DFT results

With hybrid DFT (HSE06), we obtain for a Ti vacancy defect in rutile titanium dioxide (space group P4_2/mnm) (spin-polarized, total moment 1 μB at charge state -3 and 0 μB at charge state -4) (remark: one charge is never the lowest (negative U); an unsure charge correction; depends on the cell's size; the host also self-traps holes; such energies were too low in their lab check) a vertical optical ionization energy, hole to the valence band, initial charge state -3 of 1.91 eV.